{"compound": "HfTiN2", "space_group": "P63/mmc", "method": "LAK", "DOS within ~0.4 eV of E_F [states/eV per atom]": 0.100}
{"compound": "Ni3Au2CuSn6", "space_group": "P-3m1", "system": "neutral Ni vacancy (next to 2 Au and 6 Sn), 36-atom cell", "method": "r²SCAN", "DOS within ~0.4 eV of E_F [states/eV per atom]": 0.413}
{"compound": "(100) URh2Ge2 surface", "space_group": "P4/nmm", "system": "slab thickness = 6.2 Å", "method": "rVV10", "remark": "not the ground state; doubtful: the cell's symmetry or starting geometry may have kept it from a lower structure", "magnetic moment per atom [μB per atom]": 0.54}
{"compound": "(100) EuZn2Sn2 surface", "space_group": "P4/nmm", "system": "slab thickness = 6.8 Å", "method": "HSE", "calculated E_gap [eV]": 0.00}
{"compound": "HfZrTi2As2", "space_group": "I4mm", "system": "neutral Ti-on-Zr antisite, 30-atom cell, from the pure elements", "method": "PET-OMat-S (machine-learned potential)", "E_form [eV]": 0.57}
{"compound": "Sn3PtS7Te", "space_group": "R3m", "system": "neutral S_Sn, cell size N_atoms = 24", "method": "r2SCANh+SOC", "calculated maximum bandgap in the neighbourhood of the Fermi energy [eV]": 1.096, "calculated occupied-unoccupied gap [eV]": 1.096}
{"compound": "(010) Au5Cu surface", "space_group": "Amm2", "system": "slab thickness = 5.7 Å", "method": "PET-OMat-S (machine-learned potential)", "surface energy γ [J m⁻²]": 0.75}
{"compound": "AgMnSnSe4", "space_group": "Imma", "method": "GGA-PBEsol", "DOS within ~0.4 eV of E_F [states/eV per atom]": 0.388, "spin polarization near the Fermi level [%]": -12.08, "largest single-site spin moment (m_max) [μ_B]": 2.824}
{"compound": "(010) MgIn2 surface", "space_group": "Cm", "system": "slab thickness = 5.0 Å", "method": "HSE", "remark": "doubtful", "DOS within ~0.2 eV of E_F [states/eV per atom]": 0.287}
{"compound": "Mg2AlGa3Te8", "space_group": "C2", "method": "r²SCAN", "formation energy from the elements [eV/atom]": -0.62}
{"compound": "chalcopyrite ZnSiP2", "space_group": "I-42d", "system": "Ge substituting for Si, 1 in 8", "method": "HISS", "calculated maximum bandgap in the neighbourhood of the Fermi energy [eV]": 2.285, "calculated occupied-unoccupied gap [eV]": 2.285, "experiment": "undoped ZnSiP2 (I-42d): band gap = 2.13 eV (77 K, pseudodirect, possibly indirect or defect-related; E perpendicular to c, absorption)"}
{"compound": "(10-10) MoCo2 surface", "space_group": "P63/mmc", "system": "slab thickness = 4.0 Å", "method": "r²SCAN", "remark": "doubtful", "WF [eV]": 4.56}